Computed values

Within PBE0-D3(BJ)//ωB97X-D3(BJ), the gas-phase dissociation InMe2F → InMeF + CH3 (remark: not checked against measurements) is found to have a dissociation energy at 0 K of 2.56 eV.